| formula | space group | case | theory | remark | formation enthalpy [eV] |
|---|---|---|---|---|---|
| Sc8C2O | C2/m, No. 12 | neutral interstitial C, 33-atom supercell, elemental reference states | GGA-PBEsol | - | -1.93 |
| ordered Sn0.1875Si0.8125 | Cm, No. 8 | neutral Li in an interstitial position, 32-atom host supercell, Si-rich regime | DFT-LDA | doubtful: it includes the strain energy of another functional's geometry | -0.09 |
| BaSe2O5 | C2/c | neutral O vacancy (site 3 of 3), 32-atom cell, from the pure elements | MACE-MPA-0 (machine-learned potential) | doubtful: it includes the strain energy of another functional's geometry | 2.64 |
| Ni9FeZr2 | P4/mmm, No. 123 | neutral Ni vacancy (site 1 of 4), 48-atom supercell, elemental reference states | r2SCAN+rVV10 | doubtful: it includes the strain energy of another functional's geometry | 2.08 |
| Ga6N5P | R3 | neutral P-on-Ga antisite (site 4 of 4), 24-atom cell, from the pure elements | DFT-LDA | doubtful: it includes the strain energy of another functional's geometry | 3.43 |
| Zn3Cd2MgO6 | Pm, No. 6 | neutral Zn-on-Cd antisite defect (site 1 of 2), 24-atom supercell, elemental reference states | r2SCAN meta-GGA | - | -1.04 |
| Ga3BN2As2 | Cm, No. 8 | neutral interstitial As, 32-atom supercell, elemental reference states | HSE06 hybrid DFT | doubtful: it includes the strain energy of another functional's geometry | 3.37 |
| Al6Ni3Pt2Ir | P4mm, No. 99 | neutral Ir-on-Ni antisite defect (next to 8 Al), 48-atom supercell, elemental reference states | r2SCAN meta-GGA | - | -0.69 |
| Sn3TaS4Se4 | P2/m, No. 10 | neutral Se vacancy (next to 3 Sn), 24-atom supercell, elemental reference states | MACE-MPA-0 (machine-learned potential) | doubtful: it includes the strain energy of another functional's geometry | 1.34 |
| BiGaPd2Ti2 | I-42d, No. 122 | neutral Ti-on-Pd antisite defect, 24-atom supercell, elemental reference states | PET-OMat-S (machine-learned potential) | - | 3.03 |
| PbAgNa2Cl6 | R3, No. 146 | neutral Ag-on-Na antisite defect (site 2 of 2), 30-atom supercell, elemental reference states | r2SCAN meta-GGA | - | 2.91 |
| InPt3La2Si4 | P-4m2, No. 115 | neutral La vacancy, 30-atom supercell, elemental reference states | GGA-PBEsol | - | 4.72 |
| Ta4Nb3VC8 | P2/m | neutral O interstitial, 32-atom cell, from the pure elements | r2SCAN+D3(BJ) | - | 2.15 |
| Pt3TiTe8 | P-3m1, No. 164 | neutral Te vacancy (site 1 of 4), 36-atom supercell, elemental reference states | MACE-MPA-0 (machine-learned potential) | doubtful: it includes the strain energy of another functional's geometry | 1.43 |
| ordered Mg0.25Hg0.75Te | Pmn2_1, No. 31 | neutral Te vacancy (site 2 of 3), 32-atom supercell, elemental reference states | HSE06 hybrid DFT | - | 2.00 |
| La5Sb3Br | P63/mcm | neutral Br vacancy, 36-atom cell, from the pure elements | optB88-vdW | doubtful: it includes the strain energy of another functional's geometry | 3.57 |
| ordered Zr0.5Ti0.5Sb | P2_1, No. 4 | neutral Zr-on-Sb antisite defect (next to 6 Sb, 3 Ti and 4 Zr), 32-atom supercell, elemental reference states | GGA-PBEsol | - | 1.57 |
| CaSc2MoO6 | R3 | neutral Sc-on-Mo antisite, 40-atom cell, from the pure elements | HSE06 hybrid DFT | doubtful: it includes the strain energy of another functional's geometry | -4.98 |
| CaNi2P2O8 | R-3 | neutral Ca vacancy, 52-atom cell, from the pure elements | r2SCAN+rVV10 | doubtful: it includes the strain energy of another functional's geometry | 10.15 |
| AgAu2PdBa6 | R3, No. 146 | neutral Ba vacancy (site 2 of 2), 30-atom supercell, elemental reference states | r2SCAN meta-GGA | - | 1.62 |
| NbWMn4 | F-43m | neutral W-on-Mn antisite, 24-atom cell, from the pure elements | HSE06 hybrid DFT | doubtful: it includes the strain energy of another functional's geometry | -0.55 |
| Mg3Pd4Al | I4/mmm | neutral Al-on-Pd antisite, 32-atom cell, from the pure elements | mBEEF | doubtful: it includes the strain energy of another functional's geometry | 1.54 |
| AlCuPt2 | I4/mmm, No. 139 | neutral Pt vacancy, 32-atom supercell, elemental reference states | HSE06 hybrid DFT | doubtful: it includes the strain energy of another functional's geometry | 2.20 |
| Ta13Mo3 | Amm2 | neutral Ta vacancy (site 5 of 7), 32-atom cell, Ta-rich | GGA-PBEsol | - | 3.60 |